## TiSi₂(001) (Strukturbericht C54, clean surface), C atom (bonded to 2 H and 2 C) of intact adsorbed EtCOOH, adsorbed at an areal density of 0.64/nm²
r2SCAN+rVV10 results
remark: the thin slab distorts; the surface is metastable, as it has a lower form; a bond of the surface opens
shortest bond length C-H: 1.09 Å
longest bond length C-H: 1.10 Å
bond length C-C: 1.52 Å
height above the adsorbate-free surface's top heavy atom: 3.1 Å

## RuAl(110) (clean surface), C atom (in C8H24N4Ta; bonded to 3 H and N; one of 8 alike) of reacted Ta(NMe2)5 (split into C8H24N4Ta (on Al and Ru), C2H5N (on Al and Ru) and H (on Ru)), adsorbed at an areal density of 1.00/nm²
r2SCAN+rVV10 results
remark: other products may be lower
shortest bond length C-H: 1.09 Å
longest bond length C-H: 1.11 Å
bond length C-N: 1.46 Å
height above the adsorbate-free surface's top heavy atom: 2.8 Å

## pristine Ir(111), C atom (bonded to 3 H and C) of intact adsorbed EtOH, adsorbed at an areal density of 0.98/nm²
r2SCAN+rVV10 results
shortest bond length C-H: 1.09 Å
longest bond length C-H: 1.10 Å
bond length C-C: 1.50 Å
height above the adsorbate-free surface's top heavy atom: 3.4 Å

## am-InGaZnO₄ with a surface OH concentration of 6.9 per nm², C atom (in C2H7InNO; bonded to 3 H and N; one of 2 alike) of the adsorbed product of the step O-In(NMe2)2* + H2O → O-In(NMe2)(OH)* + HNMe2 (earlier: In(NMe2)3 monomer binds at O-H and loses NMe2 as HNMe2), adsorbed at an areal density of 0.86/nm²
r2SCAN+rVV10 results
remark: one small patch, and a learned potential made the glass; the surface is metastable, as it has a lower form; the product may have lower forms
shortest bond length C-H: 1.09 Å
longest bond length C-H: 1.10 Å
bond length C-N: 1.47 Å
height above the adsorbate-free surface's top heavy atom: 1.6 Å

## 0.25 ML O(hcp)/Ru(0001)-(2×2), C atom (bonded to 2 H and 2 C; one of 2 alike) of intact adsorbed Ru(EtCp)2, adsorbed at an areal density of 0.99/nm²
r2SCAN+rVV10 results
shortest bond length C-H: 1.09 Å
longest bond length C-H: 1.10 Å
shortest bond length C-C: 1.51 Å
longest bond length C-C: 1.53 Å
height above the adsorbate-free surface's top heavy atom: 2.8 Å

## bare Mo(110), C atom (in C5H13O2Si; bonded to 3 H and C) of reacted Si(nPr)(OMe)3 (split into C5H13O2Si (on Mo) and CH3O (on Mo)), coverage 0.65 per nm²
r2SCAN+rVV10 results
remark: other products may be lower
shortest bond length C-H: 1.09 Å
longest bond length C-H: 1.10 Å
bond length C-C: 1.52 Å
height above the adsorbate-free surface's top heavy atom: 3.9 Å

## β-Si3N4(0001) with 6.0 F and 6.0 NH per nm², C atom (in C4H10AlO; bonded to 3 H and Al) of reacted AlMe2(OiPr) (split into C4H10AlFO (with F from the slab, on F) and CH3 (on Si)), adsorbed at an areal density of 0.67/nm²
r2SCAN+rVV10 results
remark: other products may be lower
shortest bond length C-H: 1.09 Å
longest bond length C-H: 1.10 Å
bond length C-Al: 1.94 Å
height above the adsorbate-free surface's top heavy atom: 2.5 Å

## SiO₂(101) (α-cristobalite, single SiOH: 4.9 nm⁻²), C atom (in CH3Al; bonded to 3 H and Al) of the adsorbed product of the step O-AlMe2* + H → O-AlMe* + CH4 (earlier: AlMe3 monomer binds at O-H and loses Me as CH4), adsorbed at an areal density of 0.61/nm²
r2SCAN+rVV10 results
remark: the product may have lower forms
shortest bond length C-H: 1.09 Å
longest bond length C-H: 1.10 Å
bond length C-Al: 1.97 Å
height above the adsorbate-free surface's top heavy atom: 1.8 Å

## TiN(100) (clean surface), C atom (in C2H6N; bonded to 3 H and N; one of 2 alike) of the adsorbed product of the step HfCp(NMe2)3 → Hf(C5H5)(NMe2)2* + NMe2*, adsorbed at an areal density of 0.86/nm²
r2SCAN+rVV10 results
remark: the program warned about the relaxation's electronic state; the product may have lower forms
shortest bond length C-H: 1.09 Å
longest bond length C-H: 1.11 Å
bond length C-N: 1.44 Å
height above the adsorbate-free surface's top heavy atom: 2.9 Å

## bare NiSi(010), in the setting Pnma, whose b is the shortest axis, C atom (bonded to 3 H and Al, and to Ni of the surface; C-Al 2.14 Å, C-surface Ni 2.15 Å) of intact adsorbed AlMe3, coverage 0.89 per nm²
r2SCAN+rVV10 results
remark: the thin slab distorts; the surface is metastable, as it has a lower form; at best metastable, as a reacted form is lower
shortest bond length C-H: 1.09 Å
longest bond length C-H: 1.11 Å
height above the adsorbate-free surface's top heavy atom: 2.3 Å

## bare monoclinic ZrO2(-111), C atom (bonded to 2 H, N and C, and to Zr of the surface) of intact adsorbed Hf(NEtMe)4, coverage 0.75 per nm²
r2SCAN+rVV10 results
shortest bond length C-H: 1.10 Å
longest bond length C-H: 1.12 Å
bond length C-N: 1.47 Å
bond length C-C: 1.53 Å
bond length C-Zr (to the surface): 2.91 Å
height above the adsorbate-free surface's top heavy atom: 1.2 Å

## F/a-Al₂O₃ at 7.2 F atoms nm⁻², C atom (bonded to 3 H, and to Al of the surface) of intact adsorbed AlMe3, adsorbed at an areal density of 0.90/nm²
r2SCAN+rVV10 results
remark: one small patch, and a learned potential made the glass; the surface is metastable, as it has a lower form; partly dissociated, with a bond stretched by over 18%; at best metastable, as a reacted form is lower; a bond of the surface opens
shortest bond length C-H: 1.09 Å
longest bond length C-H: 1.10 Å
bond length C-Al (to the surface): 2.01 Å
height above the adsorbate-free surface's top heavy atom: 0.5 Å

## clean m-HfO₂(001), C atom (in C2H5O; bonded to 3 H and C) of reacted EtOH (split into C2H5O (on Hf) and H (on O)), adsorbed at an areal density of 0.95/nm²
r2SCAN+rVV10 results
remark: the surface is metastable, as it has a lower form; other products may be lower
shortest bond length C-H: 1.09 Å
longest bond length C-H: 1.10 Å
bond length C-C: 1.51 Å
height above the adsorbate-free surface's top heavy atom: 2.3 Å

## pristine Cu(111), C atom (bonded to 3 H and C; one of 3 alike) of intact adsorbed GaEt3, adsorbed at an areal density of 1.14/nm²
r2SCAN+rVV10 results
shortest bond length C-H: 1.09 Å
longest bond length C-H: 1.10 Å
bond length C-C: 1.52 Å
height above the adsorbate-free surface's top heavy atom: 3.1 Å

## MgO(100) (clean surface), C atom (bonded to 3 H and Si; one of 3 alike) of intact adsorbed SiMe3Cl, adsorbed at an areal density of 0.71/nm²
r2SCAN+rVV10 results
remark: at best metastable, as a reacted form is lower
shortest bond length C-H: 1.09 Å
longest bond length C-H: 1.10 Å
bond length C-Si: 1.86 Å
height above the adsorbate-free surface's top heavy atom: 3.1 Å

## pristine Rh(111), C atom (bonded to 3 H and N; one of 6 alike) of intact adsorbed HfCp(NMe2)3, adsorbed at an areal density of 1.01/nm²
r2SCAN+rVV10 results
shortest bond length C-H: 1.09 Å
longest bond length C-H: 1.11 Å
bond length C-N: 1.46 Å
height above the adsorbate-free surface's top heavy atom: 2.7 Å

## p(2×2) asymmetric-dimer reconstruction of clean Si(100), C atom (bonded to 2 H and 2 C; 2.9 Å above the adsorbate-free surface's top heavy atom) of intact adsorbed BuSH, adsorbed at an areal density of 0.85/nm²
r2SCAN+rVV10 results
shortest bond length C-H: 1.09 Å
longest bond length C-H: 1.10 Å
shortest bond length C-C: 1.52 Å
longest bond length C-C: 1.53 Å

## hydrogen-passivated Ge(100)-2×1 surface with a single H on every dimer atom, C atom (in C6H18HfN3; bonded to 3 H and N; one of 6 alike) of the adsorbed product of the step Ge-H* + Hf(NMe2)4 → Ge-Hf(NMe2)3* + HNMe2, adsorbed at an areal density of 0.78/nm²
r2SCAN+rVV10 results
remark: the product may have lower forms
shortest bond length C-H: 1.09 Å
longest bond length C-H: 1.10 Å
bond length C-N: 1.44 Å
height above the adsorbate-free surface's top heavy atom: 4.9 Å